Calculated properties

tetragonal MnSnTe2 (space group I41/amd, no. 141) | DFT (r2SCAN) | heat of formation -0.35 eV per atom